First-principles data

GGA-PBEsol predicts that FePt2Zn (space group P4/mmm) has a net magnetic moment of 0.85 μB per atom.
PBEsol+DMFT gives aluminum on the manganese site in B2 MnNi (1/16 substitution) a largest lasting moment of a d shell in the paramagnet of 3.640 μB and a largest instantaneous moment of a d shell of 3.773 μB.
HSE gives a (100)-oriented Mo4W4Ta surface (space group I4/mmm, no. 139) (4.7-Å-thick slab) a computed band gap of 0.00 eV.
r²SCAN gives germanium on the gallium site (next to 5 Ga) in Ga6PdCe (space group P4/mmm, no. 123) (1/24 substitution) a density of states within about 0.4 eV of the Fermi level of 0.617 states/eV per atom, a spin polarisation near the Fermi level of 49.75 % and a largest spin moment on one atom of 0.965 μB.
HSE gives a (100)-oriented NiNb8 surface (space group I4/mmm, no. 139) (9.6-Å-thick slab) a work function of 3.58 eV.
LAK gives a neutral tungsten-site vacancy in W2Ti (space group Fd-3m, no. 227) (Ti-rich limit, 24-atom supercell) (remark: doubtful: it includes the strain energy of another functional's geometry) a formation energy of 3.25 eV.
WC predicts that tantalum on the hafnium site in ordered Hf0.5Zr0.5O2 (space group P-4m2, no. 115) (25% Ta doping, +1.2% biaxial strain in the (001) plane) (remark: doubtful: the moment doesn't fit the electron count, so bands are partly filled on this k-mesh) has a net spin moment of the cell of 0.630 μB and a largest spin moment on one atom of 0.233 μB.
sX-LDA gives a (001)-oriented NbSr2N3 surface (space group C2/c, no. 15) (18.7-Å-thick slab) a computed smallest direct gap of 2.438 eV.
HSE06+BSE gives RbAlSe2 (space group C2/c) a reflectance at 589 nm of 14.20 % and a refractive index at 589 nm of 2.210.
GGA-PBEsol gives a neutral nickel-site vacancy (site 3 of 5) in GaNi14V (space group P4/mmm, no. 123) (supercell size: 32 atoms, reference: pure elements) a formation energy of 1.92 eV.
r²SCAN gives a neutral magnesium-site vacancy (next to 6 La, 6 Mg and 2 Sr) in La5Mg6Sr (space group C2/m, no. 12) (24-atom supercell) (remark: doubtful: the result may have an error that comes from the set-up or the analysis) a mean outward shift of the defect site's first shell of neighbours of 0.003 Å.
r²SCAN gives a neutral lanthanum-site vacancy in Sn2In3IrLa3 (space group P31m, no. 157) (27-atom supercell) a mean outward shift of the defect site's first shell of neighbours of -0.040 Å and a largest shift of a host atom of 0.250 Å.
HSE gives indium on the gold site in AgAu2Pd9 (space group P4/mmm, no. 123) (In doping level: 12.5%) a density of states within about 0.4 eV of the Fermi level of 0.739 states/eV per atom.
HSE predicts that a (10-10)-oriented TaHfN2 surface (space group P-3m1, no. 164) (5.2-Å-thick slab) has a density of states within about 0.2 eV of the Fermi level of 0.232 states/eV per atom.
r2SCAN+D3(BJ) predicts that phosphorus on the tellurium site in GaInSTe (space group P-6m2, no. 187) (1/8 substitution) has a lattice constant a of 3.886 Å, a lattice constant c of 16.88 Å, a mean distance from the doped site to its 3 nearest neighbours of 2.488 Å and a change in volume per atom of -2.559 %.
r²SCAN gives phosphorus on the selenium site in TlYSSe (space group P6_3mc, no. 186) (1/8 substitution) (remark: doubtful: the moment doesn't fit the electron count, so bands are partly filled on this k-mesh) a net spin moment of the cell of 0.562 μB and a largest spin moment on one atom of 0.190 μB.